Computed values

Crystal, Space group, Case, Method, Remark, Result, observed
LiSrGe2, "Pnma, orthorhombic", "r²SCAN geometry, b < a < c setting", PBEsol + Boltzmann transport with a constant mean free path, the same calculation in r2SCAN missed its lab check; a component's sign depends on the scattering that is assumed; so anisotropic that a polycrystal's value can lie far from the mean, "weak-field ordinary Hall coefficient at 295 K with the magnetic field along the a axis -5.99 ×10⁻¹⁰ m³/C; initial slope dρ_H/dB of the ordinary Hall resistivity for B ∥ b at 295 K (negative if electron-like) -10.3 ×10⁻¹⁰ m³/C; low-field ordinary Hall coefficient RH at 295 K for B ∥ c -1.56 ×10⁻¹⁰ m³/C; orientation-averaged normal Hall coefficient at 295 K (low field, negative for n-type conduction) -5.96 ×10⁻¹⁰ m³/C", -
baddeleyite-type HfO2, -, "Tc dopant on a Hf site, total spin moment of 3 μB in the 0 charge state and 2 μB in the -1 charge state", HSE06, -, generalised configuration coordinate offset ΔQ between the 0 and -1 charge states 1.44 amu^½ Å; maximum ionic displacement between the 0 and -1 charge states 0.13 angstrom, -
Al7BN8, Cm, "Mo on B's site, an ordered alloy, with the pure elements as reservoirs", rev-vdW-DF2 with HSE06 band edges, not checked against measurements, defect formation energy at mid-gap 2.16 eV; thermodynamically stable charge state at EF = E_VBM + Eg/2 1 e, -
isolated V⁰–Y⁰ atom pair, -, "head-on impact, CM-frame energies, lowest electronic state obtained", scalar-relativistic MP2, "not checked against measurements; less sure, as one determinant describes the pair poorly; far from CCSD(T), as second order isn't enough", minimum interatomic separation R_min in a collision at 1 eV 1.653 angstrom, -
pristine Mo(110), -, "reaction Mo(cht)(CO)3 → Mo(cht)(CO)3* (between the inhibitors; Mo(cht)(CO)3 = tricarbonyl(cycloheptatriene)molybdenum) at a full inhibitor layer of trimethoxy(propyl)silane (bound by Si(nPr)(OMe)3 → SiC5H13O2* + CH2O* + ½ H2; 2.0 per nm²), cell footprint 1.54 nm², gas pressure set to 10 Pa", transition-state theory on r2SCAN+rVV10, "not checked against measurements; from a constrained structure, not a true saddle; the inhibitors move aside, over an unknown barrier; the top may be a constrained point on the way into the layer; with estimated vibrations", "common logarithm of the net per-site reaction rate in s⁻¹ at 150 °C, competition from other reactions ignored -4.4; common logarithm of the net per-site reaction rate in s⁻¹ at 250 °C, competition from other reactions ignored -4.4; common logarithm of the net per-site reaction rate in s⁻¹ at 350 °C, competition from other reactions ignored -4.4", -
bare Ir(111) surface, -, "C atom (in CO; bonded to O, and to Ir of the surface; one of 2 alike) of the adsorbed product of the step W(CO)5* → W(CO)4* + CO* (earlier: W(CO)6 dissociates at its bond to CO), coverage = 0.98/nm2", PBEsol ΔSCF on r2SCAN+rVV10 geometries, "its lab check passed, but had no case like this; the product may have lower forms", "C 1s BE (vs. EF, one-point calibration to experiment) 286.15 eV", -
second transition state in the aqueous cleavage of the Ge-F bond of [GeF4-F]⁻ by water, -, "3 further explicit waters, in pure water, associative path; at this point: H transfer", ωB97M-V/SMD//B3LYP-D4, -, Ge-F Wiberg bond order (bond to the leaving group) 0.48; central Ge atomic charge (IAO) 1.87 e; IAO partial charge of the leaving fluorine atom -0.61 e, -
Ni2Si(101) surface, "Pnma, orthorhombic", "outer planes as cut: Ni/Ni/Si/Ni at depths of 0.0/0.1/0.3/0.6 Å, axes: 5.0 × 3.7 × 7.0 Å", RPBE//rev-vdW-DF2, not checked against measurements, WF 4.50 eV, Ni2Si (Pnma): work function = 4.94 eV